Calculated properties

Crystal, Symmetry, System, Theory, Calculated band gap [eV]
BaLaMn2S5, P4/mmm, +1.5% biaxial strain in the (001) plane, DFT (PBEsol), 0.00
Sr2CaBi2, #36, -, HSE06 hybrid DFT, 0.74
Ca3FeRuO8, #160, -, v2-sregTM, 0.00
Zr8Zn4InGa3, #71, "ε_biax = -4.5% in the (010) plane, all other strains zero", DFT (PBEsol), 0.00